HSE06 on r2SCAN+rVV10 geometries run on polar Pca2₁ Hf0.5Zr0.5O2 containing Ca on 6.25% of cation sites together with compensating O-site vacancies on 3.12% of O sites, ε = -2% (biaxial), (111) film, Hf15Zr15Ca2O62 SQS supercell, uniform P reversal, spacer and polar layers trading places (remark: not checked against measurements) finished: polarization switching barrier = 57.1 meV per formula unit
PW6B95-D3(BJ)//ωB97X-D3(BJ) run on the reactant complex of the gas-phase ligand exchange TaH3Cl2 + BH3 → TaH4Cl + BH2Cl, singlet (remark: not checked against measurements) finished: ΔH(298 K) relative to separated reactants = -211.4 kJ/mol
HSE06 run on ZnS (wurtzite), Mg content 41.7% of cation sites, relaxed lattice parameters and positions (zero stress), one Zn28Mg20S48 SQS, no configurational averaging (remark: not checked against measurements) finished: ε⊥(0) relative to c at fixed strain = 7.37, c-axis static dielectric constant, strain-clamped = 7.85, ion-clamped dielectric constant perpendicular to c = 4.47, ε∞ parallel to c = 4.55
r2SCAN run on 4H-silicon carbide, F_{i}-Cl_{C}, at a hexagonal (h) C lattice site, total spin moment 0 μB in the 0 charge state and 1 μB in the -1 charge state, a metastable rather than ground state in the 0 charge state (remark: a lower electronic state was found; such energies were too low in their lab check) finished: vertical optical ionization energy, electron to the conduction band, initial charge state -1 = 0.64 eV, vertical emission energy for radiative capture of a hole by the defect in charge state -1 = 1.97 eV
LAK on r2SCAN geometries run on a-InGaZnO (In:Ga:Zn = 3:2:1), O atom (bonded to 2 Ga and 1 Zn; to 2 Ga and 2 Zn without the defect; 3.66 Å from the defect) at interstitial H (charge -1; as a hydroxyl; nearest metals Ga at 2.4 Å, In at 2.8 Å, Zn at 2.9 Å, Zn at 3.0 Å and Ga at 3.6 Å) (remark: such values missed their lab check; a learned potential made the glass; it may ionize in a larger cell; metals trap two of the electrons, and in HSE06 such forms are almost never as stable as charge +1; includes a lasting rearrangement of the glass; the sign means little, as η is near 1) finished: oxygen-17 quadrupolar coupling C_Q = -3.45 MHz
RPBE run on Ge dangling bond with mixed back-bonding (two Si, one Ge) near SiO2-covered relaxed Si0.25Ge0.75(001), 0.9 Å into the Si0.25Ge0.75 from interface 1, total charge 0, reaction: Ge-H + HF → Ge-F + H2 (remark: one path at one site in one model; an end point may not be fully relaxed; not checked against measurements) finished: energy of the initial state with respect to a lone neutral passivated site and a free HF molecule = 0.15 eV, TS energy vs. isolated neutral passivated site + HF(g) = 1.84 eV, energy of the final state with respect to the neutral passivated site alone and a free HF molecule = 0.96 eV, reaction energy referenced to isolated reactants, with the products fully separated = -0.24 eV
TASK on r2SCAN geometries run on Ga-doped MgZnO2 (Pmc2₁), 6.25% Ga_Zn, 1.3×10²¹ cm⁻³, ordered-alloy model without spin-orbit coupling, periodic arrangement of neutral dopant atoms, undoped bulk r2SCAN cell dimensions (remark: not checked against measurements) finished: EV(doped) − EV(undoped) with the host cores aligned = -0.034 eV, retained spectral weight at the valence band maximum (VBM) = 91 %, Ga contribution to the valence band maximum = 0.0 %, dopant-induced CB edge shift (host-core reference) = -0.182 eV, remaining spectral weight at the bottom of the conduction band = 99 %, fraction of the conduction band edge state on gallium = 4.6 %
r2SCAN run on a-In-Ga-O (cation ratio In:Ga = 1:2), In atom (with a share of the trapped electrons; neighbours O at 2.15, 2.21, 2.28 and 2.63 Å; nearest metal In at 2.77 Å; 3.51 Å from the defect) at interstitial H (charge -1; as a hydroxyl; nearest metals Ga at 2.4 Å, Ga at 2.4 Å, Ga at 2.5 Å, Ga at 2.7 Å and In at 2.9 Å) (remark: not checked against measurements; a learned potential made the glass; metals trap two of the electrons, and in HSE06 such forms are almost never as stable as charge +1; includes a lasting rearrangement of the glass; without the cell's charged background, about 0.2 eV higher per unit of positive charge; with the core hole its sign may differ) finished: initial-state In 1s core-level shift (CLS) from the mean In binding energy in the defect-free film = 0.25 eV, ΔEB(In 1s, initial state) with respect to the same site in the defect-free cell = 0.18 eV
r2SCAN run on a-Ga-Zn-O (cation ratio Ga:Zn = 2:1), Ga atom (neighbours O at 1.84, 1.89 and 2.14 Å; H at 1.80 Å; nearest metal Zn at 2.70 Å; 1.8 Å from the defect) with the most spin in its sphere at an O vacancy holding one H (charge 0; as H on metal; the missing O was bonded to 2 Ga and 1 Zn; nearest metals Ga at 1.8 Å, Zn at 2.0 Å, Ga at 2.4 Å, Ga at 2.6 Å and Zn at 3.2 Å) (remark: a learned potential made the glass; it may ionize in a larger cell; this form is never the stable one in HSE06) finished: spin-up minus spin-down s-electron count in the atomic PAW sphere = 0.119 electrons, spin-up minus spin-down p occupancy of the atom's PAW sphere = 0.095 electrons, atomic d spin population ρd within the PAW radius = 0.006 electrons
LAK with a full core hole on r2SCAN geometries run on a-Ga-Zn-O (cation ratio Ga:Zn = 1:5), O atom (neighbours Zn at 1.92 Å (which has 4 O), Zn at 1.92 Å (3 O), Zn at 1.99 Å (4 O), Zn at 2.08 Å (4 O)), melt-quench model no. 5, without defects, 1 eV smearing, energy calibration from the experimental ZnO peak position (remark: not checked against measurements; a learned potential made the glass) finished: O K-edge absorption cross section at the 1st of 2 peaks = 1.19 Mb, peak absorption cross section at the oxygen K edge (2nd peak out of 2) = 0.42 Mb
LAK on r2SCAN geometries run on a-In-Zn-O (cation ratio In:Zn = 5:1), O atom (bonded to 4 In at 2.14 to 2.31 Å), quenched structure 7, no defects (remark: such values missed their lab check; a learned potential made the glass) finished: oxygen-17 quadrupolar coupling C_Q = 1.91 MHz
PBEsol ΔSCF on r2SCAN geometries run on diamond (carbon), Rh_{C}, charge -1, atom: C with 3 C at 1.43 to 1.51 Å and 1 Rh at 1.83 Å, 1.8 Å from the defect (remark: such values missed their lab check; the ground state's spin is unsure; one k-point can split like atoms by about 0.3 eV) finished: ΔBE(C 1s) vs. defect-free bulk = -3.30 eV
ωB97M-V/C-PCM//B3LYP-D4 run on aqueous cleavage of the Sn-O bond of Sn(OH)3-OIn(OH)2(H2O) (a cluster model of an oxide of In, Ga, Zn or Sn, such as IGZO or ITO) by HF with H3O⁺, reactants plus 3 explicit H2O, preformed etchant complex conc. 1 M, incoming group attaches to the metal first (remark: this method missed its lab check; the metal has fewer neighbors than in many solids, so may react far more easily than its film; the metal may hold too few waters; ωB97M-V's barriers on metals are below measured ones; forms with a further bridge, which can be much lower, were left out) finished: largest free energy barrier at 25 °C measured from the reactants or any preceding minimum = 52.9 kJ/mol, log10 of the Eyring rate constant per bond (s⁻¹) at 25 °C and 1 M preassociated etchant = 3.5
HSE06 run on O interstitial in amorphous In-Ga-Zn-O (In:Ga:Zn = 1:4:1), at a site where it rests at charge 0 as a peroxide ion, with O bonded to Ga at 2.06 Å, In at 2.26 Å, Zn at 2.29 Å, and O bonded to Ga at 1.97 Å, In at 2.17 Å (remark: a learned potential made the glass; not checked against measurements, and a related check on crystals missed; a single hole may be bound too weakly; one site in one model) finished: E(1-/2-) - E_VBM = 1.24 eV
rev-vdW-DF2 run on AlFI* → AlI* + F* on the Al-terminated Ni2Al3(10-11) surface (remark: this method puts whole depositions too far uphill) finished: ΔE of reaction with adsorbates at infinite separation = -0.28 eV
r2SCAN on r2SCAN+rVV10 geometries run on non-crystalline SiO2 carrying 4.1 OH per nm² of surface, O atom (in C2H5OSb; bonded to C and Sb) of the adsorbed product of the step O-H* + O-Sb(OEt)2* → (O)2Sb(OEt)* + EtOH (earlier: Sb(OEt)3 binds at O-H and loses OEt as EtOH), adsorption density 0.69 nm⁻² (remark: one small patch, and a learned potential made the glass; the surface is metastable, as it has a lower form; the product may have lower forms; less sure, as electrons probably drifted into a level that the hole pulls down) finished: final-state Bader charge of O, including the core-hole charge = -0.69 e, ΔN_Bader of the adsorbate (core-hole state minus ground state, overestimates charge transfer) = 0.20